Calculated properties

| Compound | Space group | Method | Bulk elastic modulus [GPa] |
|---|---|---|---|
| Li5Pt | P4/mmm | WC | 25 |